Calculated properties

compound  symmetry  functional  calculated E_g [eV]
W₃Ir₂Ni  #123  GGA-PBEsol  0.00